Ta2CrFe (space group No. 225), +3% (001) biaxial strain / hybrid DFT (HSE06) / theoretical band-gap energy: 0.0 eV
Pt2Ge3SeTe4 (space group Imm2) / DFT (PBEsol) / Debye temperature from elastic constants: 228.7 K
Ba2ScO3F (space group No. 129), -1.6% strain applied along the [001] axis / hybrid DFT (HSE06) / lowest optical phonon frequency at Γ (imaginary shown as negative): 46.38 1/cm
Cs2TlInCl4 (space group P2/m), on the lattice of Cs2TlInBr4 / DFT (PBEsol) / theoretical band-gap energy: 2.9 eV